According to LDA, orthorhombic Cs1 K2 O4 Rb1 Zn2 (space group Amm2) (remark: doubtful) has a reciprocal of the direction-averaged inverse hole effective mass of 1.388 mₑ. According to HLE17, monoclinic Ba2 Cu2 S1 Se2 (space group C2/m) (remark: doubtful) has a reciprocal of the direction-averaged inverse hole effective mass of 0.809 mₑ. At the r2SCAN+D3(BJ) level, monoclinic F2 H4 K1 Na5 (space group Cm) (remark: doubtful) shows a reciprocal of the direction-averaged inverse hole effective mass of 2.805 mₑ. According to LDA, cubic Li$_{3}$TaS$_{4}$ (lithium tantalum sulfide) (space group P$\bar{4}$3m) has a reciprocal of the direction-averaged inverse hole effective mass of 1.826 mₑ. At the PBEsol level, orthorhombic ScBiO$_{4}$ (scandium bismuth oxide) (space group Cmmm) (remark: doubtful: the gap is so narrow that the bands may be inverted) shows a reciprocal of the direction-averaged inverse hole effective mass of 1.598 mₑ. According to r2SCAN, triclinic O3 S3 Sb1 Sc1 Zn2 (space group P1) (remark: doubtful) has a reciprocal of the direction-averaged inverse hole effective mass of 1.373 mₑ. At the PBEsol level, Rb2P5N (space group Fmmm) (remark: doubtful) shows a reciprocal of the direction-averaged inverse hole effective mass of 0.330 mₑ. At the PBEsol level, monoclinic CsMg$_{2}$Cl$_{5}$ (cesium magnesium chloride) (space group C2) (remark: doubtful) shows a reciprocal of the direction-averaged inverse hole effective mass of 4.142 mₑ. At the r2SCAN level, monoclinic As1 Bi1 Cs2 Li1 Na3 (space group Pm) shows a reciprocal of the direction-averaged inverse hole effective mass of 0.711 mₑ. According to PBEsol, Sr4Te3S (space group Pm-3m) has a reciprocal of the direction-averaged inverse hole effective mass of 0.342 mₑ, a polycrystalline shear modulus in the Voigt-Reuss-Hill approximation of 23.82 GPa, an E$_{Hill}$ of 59.21 GPa, a maximum phonon frequency at Γ (simulation cell) of 148.2 cm⁻¹, an enthalpy of mixing ΔH$_{mix}$ from the Fm$\bar{3}$m end members SrS and SrTe of 68.96 meV per atom and a Poisson's ratio (Voigt–Reuss–Hill average) of 0.243. At the PBEsol level, Au2HgCl3I (space group P1) (remark: doubtful: it relaxed to a cell whose proportions differ from the given one's by over 8%) shows a reciprocal of the direction-averaged inverse hole effective mass of 2.104 mₑ, a polycrystalline shear modulus in the Voigt-Reuss-Hill approximation of 2.91 GPa, an E$_{Hill}$ of 7.51 GPa, a Poisson's ratio (Voigt–Reuss–Hill average) of 0.292 and a longitudinal wave velocity of the polycrystalline aggregate of 1.217 km s⁻¹. According to PBEsol, trigonal Hg1 Pb2 S2 Se1 (space group P$\bar{3}$m1) has a reciprocal of the direction-averaged inverse hole effective mass of 0.478 mₑ.